At the HSE level, the neutral Hg vacancy (V$_\text{Hg}$) in LaPdHg (P31m, no. 157) (27-atom cell, from the pure elements) (remark: doubtful: it includes the strain energy of another functional's geometry) shows a defect formation enthalpy ΔH$_{f}$ of 1.7 eV.

According to GGA-PBEsol, a Ti-for-Sc substitution (Ti$_\text{Sc}$) (11-fold site) in Sc$_{4}$Pt$_{2}$Zn (R-3m, no. 166) (1 in 16) has a substitution energy of 0.9 eV.

At the GGA-PBEsol level, a neutral Cu-on-Al antisite defect (Cu$_\text{Al}$) (site 1 of 2) in CoCu$_{4}$Al$_{2}$ (I4mm, no. 107) (35-atom cell) shows a near-Fermi-level density of states (DOS, window half-width ≈ 0.4 eV) of 0.615 states/eV per atom, a spin polarisation near the Fermi level of -46.83 %, a net μ$_{spin}$ per cell of 8.272 Bohr magnetons and a largest atomic spin magnetic moment of 1.604 Bohr magnetons.

According to PET-MAD-S 1.6 (machine-learned potential), Cu$_{2}$HfSe$_{3}$ (P2$_{1}$/m, no. 11) has a Voigt–Reuss–Hill shear modulus of 22.26 GPa, a Young's modulus (Voigt–Reuss–Hill average) of 56.74 GPa, a maximum zone-centre vibrational frequency of the computational cell of 243.6 cm⁻¹, an isotropic Poisson ratio (VRH) of 0.275, a polycrystalline longitudinal sound velocity of 3.190 km/s and a speed of sound (shear waves, polycrystal) of 1.778 km/s.

At the r2SCAN+rVV10 level, a 2D sheet of WMoS$_{2}$Se$_{2}$ (Pmc2$_{1}$, no. 26) (1 layer) shows an ionization potential of 5.7 eV.

At the r²SCAN level, a (11-20)-oriented surface of ZrNb$_{3}$C$_{3}$ (R3m, no. 160) (7.9 Å film) shows a near-Fermi-level density of states (DOS, window half-width ≈ 0.2 eV) of 0.642 states/eV per atom.

According to LDA, a sheet of ZrVSe4 (P2/m) (2 layers) has a near-Fermi-level density of states (DOS, window half-width ≈ 0.2 eV) of 0.614 states/eV per atom, a spin polarisation near the Fermi level of 74.72 % and a largest atomic spin magnetic moment of 1.090 Bohr magnetons.

According to GGA-PBEsol, the (001) surface of Ag3Al (C2/c) (4.7 Å film) has a near-Fermi-level density of states (DOS, window half-width ≈ 0.2 eV) of 0.426 states/eV per atom.

At the r²SCAN level, Ca$_{2}$Al$_{3}$GaB$_{4}$O$_{14}$ (R3, no. 146) shows a calculated E$_{g}$ of 5.2 eV.

At the r²SCAN level, Sr substituting for La (20-fold site) in LaCo4B (P6/mmm) (1 in 6) shows a near-Fermi-level density of states (DOS, window half-width ≈ 0.4 eV) of 0.807 states/eV per atom, a spin polarisation near the Fermi level of -54.78 %, a net μ$_{spin}$ per cell of 25.48 Bohr magnetons and a largest atomic spin magnetic moment of 1.954 Bohr magnetons.

According to r²SCAN, Ta$_{3}$WAs$_{4}$ (Cc, no. 9) has a mass density of 12.20 g cm⁻³, a mean nearest-neighbour distance of 2.559 angstrom, an a-axis length of 7.030 angstrom, a lattice constant b of 12.40 angstrom, a unit-cell edge length c of 7.309 angstrom and a lattice angle β of the conventional cell of 118.7 deg.

At the r2SCAN+rVV10 level, NbCoCuIn (F-43m, no. 216) shows an E$_{form}$ of 0.0 eV/atom.

At the GGA-PBEsol level, the neutral Fe vacancy (V$_\text{Fe}$) (site 1 of 2) in Sr$_{2}$LaFe$_{3}$O$_{9}$ (P-3m1, no. 164) (45-atom cell) shows a near-Fermi-level density of states (DOS, window half-width ≈ 0.4 eV) of 0.258 states/eV per atom, a spin polarisation near the Fermi level of -49.56 %, a net μ$_{spin}$ per cell of 25.5 Bohr magnetons and a largest atomic spin magnetic moment of 2.950 Bohr magnetons.

According to GGA-PBEsol, a thin (100)-oriented layer of CsVS$_{3}$ (about 10 Å thick (on the ordered crystal's own axes)) has a net spin moment of 0.1 μ_B/atom.

At the r2SCAN+rVV10 level, a Fe-for-Ni substitution (Fe$_\text{Ni}$) (site 1 of 2) in Co$_{2}$Ni$_{2}$Cu$_{3}$ (R3m, no. 160) (25% Fe) shows a near-Fermi-level density of states (DOS, window half-width ≈ 0.4 eV) of 0.681 states/eV per atom, a spin polarisation near the Fermi level of -57.94 %, a net μ$_{spin}$ per cell of 11.88 Bohr magnetons and a largest atomic spin magnetic moment of 2.869 Bohr magnetons.

According to r²SCAN, a Mn-for-Mg substitution (Mn$_\text{Mg}$) in MgSc$_{3}$S (Pm-3m, no. 221) (1 in 8) has a spin polarisation near the Fermi level of -3.51 %, a net μ$_{spin}$ per cell of 3.415 Bohr magnetons and a largest atomic spin magnetic moment of 4.180 Bohr magnetons.

At the r²SCAN level, a (010)-oriented surface of Ba$_{2}$Cu$_{3}$O$_{5}$ (Immm, no. 71) (3.9 Å film) shows a calculated E$_{g}$ of 0.0 eV.

According to vdW-DF3-opt1, a (001)-oriented surface of zirconium fluoride (ZrF$_{4}$) (P2$_{1}$/c, no. 14) (15.3 Å film) has an ionization potential of 10.1 eV.

At the GGA-PBEsol level, Mo2Zn (P-3m1) shows a calculated E$_{g}$ of 0.0 eV.

In the lab, undoped AgI (cubic) shows a band gap of 2.8 eV. At the HSE06+D3(BJ) level, a neutral Ag vacancy (site 2 of 2) in AgI (P63mc) (32-atom cell) shows a calculated largest E$_{g}$ near the Fermi energy of 2.554 eV and a calculated HOMO-LUMO energy gap ΔE$_{HL}$ of 0.000 eV.

At the SOGGA level, a (001)-oriented surface of Ba$_{2}$Sr$_{2}$Ca$_{3}$ (P-1, no. 2) (17.4 Å film) shows a near-Fermi-level density of states (DOS, window half-width ≈ 0.2 eV) of 1.450 states/eV per atom.

At the r²SCAN level, a (11-20)-oriented surface of SrLaCu$_{2}$As$_{2}$ (P-3m1, no. 164) (8.3 Å film) (remark: doubtful: the average over energy may be far from the value at the Fermi level itself, and can even change the other way) shows a near-Fermi-level density of states (DOS, window half-width ≈ 0.2 eV) of 0.306 states/eV per atom.

At the GGA-PBEsol level, Co$_{8}$Si (I4/mmm, no. 139) (remark: without LO-TO splitting) shows a highest phonon wavenumber at q = 0 (without LO–TO splitting) of 306 cm⁻¹.

At the PET-OMAD-S (machine-learned potential) level, SrLa2Cu6 (P6/mmm) (remark: doubtful: it relaxed to a cell whose proportions differ from the given one's by over 8%) shows an elastic constant C$_{44}$ of 18.03 GPa, an isotropic Poisson ratio (VRH) of 0.364, a polycrystalline longitudinal sound velocity of 3.473 km/s, a speed of sound (shear waves, polycrystal) of 1.604 km/s and an elastic Debye temperature θ$_{D}$ of 198.5 K.